DFT results

orthorhombic NbWCO (Pmma) by SCAN (remark: doubtful: it includes the strain energy of another functional's geometry) -> enthalpy of formation -0.65 eV/atom
orthorhombic BaSr$_{2}$Ti$_{3}$O$_{9}$ (Cmmm) by DFT-r2SCAN -> enthalpy of formation -3.48 eV/atom
Hf3ZrSe8 (I-42m) by DFT-PBE (remark: doubtful: it includes the strain energy of another functional's geometry) -> enthalpy of formation -1.08 eV/atom
orthorhombic KNiAlF$_{6}$ (Imma) by PBE+U -> enthalpy of formation -3.23 eV/atom
tetragonal lanthanum niobate (P$\bar{4}$m2) by DFT-PBEsol -> enthalpy of formation -2.88 eV/atom
Mn2PI (P3m1) by DFT-PBEsol (remark: not the ground state) -> enthalpy of formation 0.19 eV/atom
orthorhombic Pb$_{4}$Sn$_{2}$Bi$_{2}$O$_{13}$ (Imm2) by MACE-MPA-0 (machine-learned potential) -> enthalpy of formation -1.37 eV/atom
tetragonal HfZr$_{2}$TiS$_{8}$ (P$\bar{4}$m2) by SevenNet-0 (machine-learned potential) -> enthalpy of formation -1.29 eV/atom